| compound | space group | system | method | remark | result |
|---|---|---|---|---|---|
| Li2FeSiO4 | Pmn21 | Cu substituting for Fe, 1 in 4 | SOGGA11 | doubtful | computed largest spacing between adjacent energy levels near the Fermi level 0.348 eV |
| Sc$_3$InAl$_2$N$_6$ | C2/m | point defect In$_\text{Sc}$[0] (site 2 of 2), periodic cell with 36 atoms | r2SCAN+rVV10 | - | computed largest spacing between adjacent energy levels near the Fermi level 1.767 eV; computed electronic gap between occupied and empty levels 1.767 eV |
| ordered In$_{0.75}$Al$_{0.25}$As$_{0.5}$Sb$_{0.5}$ | Fmm2 | - | M05 | - | computed largest spacing between adjacent energy levels near the Fermi level 1.208 eV; computed electronic gap between occupied and empty levels 1.208 eV |
| K$_2$Li$_2$ZrTe$_4$ | C222 | - | HSE | - | computed largest spacing between adjacent energy levels near the Fermi level 2.289 eV; computed electronic gap between occupied and empty levels 2.289 eV |
| langasite-type Ca$_3$Al$_3$Si$_2$NbO$_{14}$ | - | point defect Pb$_\text{Al}$, 1 in every 6 substituted | RS-DDH | - | computed largest spacing between adjacent energy levels near the Fermi level 2.349 eV; computed electronic gap between occupied and empty levels 2.318 eV; total spin moment m$_s$ of the cell 1 μB; largest local magnetic moment (spin contribution) 0.204 μB |
| trigonal silver fulminate (AgNCO) | R-3 | point defect Li$_\text{Ag}$, 1 in every 6 substituted | CAM-B3LYP | - | computed largest spacing between adjacent energy levels near the Fermi level 7.614 eV; computed electronic gap between occupied and empty levels 7.614 eV |
| Hf$_2$PtSe$_3$Te$_3$ | - | point defect v$_\text{Te}$[0] (site 1 of 3) in a sheet, periodic cell with 27 atoms | WC | - | computed largest spacing between adjacent energy levels near the Fermi level 0.697 eV; computed electronic gap between occupied and empty levels 0.697 eV |
| CdSnZn$_2$O$_4$ | Pm | point defect Zn$_\text{Sn}$[0], periodic cell with 32 atoms | HSE06+D3(BJ) | doubtful: a label or description may not fit the structure that was computed | computed largest spacing between adjacent energy levels near the Fermi level 2.323 eV; computed electronic gap between occupied and empty levels 2.323 eV |